Calculated properties

[DFT (r2SCAN)] SnHgS₂ [P-3m1]: cell volume per atom = 26.7 Å3/atom
[MACE-MPA-0 (machine-learned potential)] Mn₂Pd₃Ge [P-3m1], at a pressure of 6 GPa: cell volume per atom = 14.6 Å3/atom
[rMS-RPBEl] Y2Ga3 [Cmcm]: N(E) within ~0.2 eV of EF = 0.575 states/eV per atom
[PET-MAD-S 1.6 (machine-learned potential)] YScN₂ [R-3m]: formation energy per atom = -2.06 eV atom⁻¹